{"compound": "RbLiCdO2", "space_group": "P3m1", "method": "PBEsol", "bulk modulus B_0 [GPa]": 62}
{"compound": "PtPdS4", "space_group": "P21/c", "system": "in the PtPdSe4 lattice", "method": "r2SCAN", "calculated bandgap energy [eV]": 0.00}
{"compound": "VPtS3Se", "space_group": "P3m1", "method": "LDA (VWN)", "D(E) averaged from about 0.2 eV below to about 0.2 eV above E_F [states/eV per atom]": 0.355, "spin polarization near the Fermi level [%]": 65.44, "maximum site-projected spin moment [Bohr magnetons]": 1.058}
{"compound": "In2AlAs3", "space_group": "Cm", "method": "LDA", "D(E) averaged from about 0.2 eV below to about 0.2 eV above E_F [states/eV per atom]": 0.394}
{"compound": "SrZn2SiAs", "space_group": "I4mm", "method": "SG4", "E_f [eV atom⁻¹]": -0.39}
{"compound": "BiTeF", "space_group": "P3m1", "method": "SevenNet-l3i5+D3(BJ) (machine-learned potential)", "arithmetic mean of the Voigt and Reuss shear moduli [GPa]": 14.03, "E_Hill [GPa]": 37.46, "single-crystal elastic constant C11 [GPa]": 91.37, "single-crystal elastic constant C12 [GPa]": 48.70, "single-crystal elastic constant C13 [GPa]": 32.39, "single-crystal elastic constant C33 [GPa]": 27.56}
{"compound": "Cu2ZrP2", "space_group": "P-3m1", "system": "uniaxial strain ε = +1.5% along [0001]", "method": "PBEsol", "cell volume per atom [Å3/atom]": 15.1}
{"compound": "Cs2Rb2AuI2Br", "space_group": "Cmmm", "method": "PBEsol", "remark": "doubtful", "harmonic mean of the directional hole effective masses [m_e]": 2.450}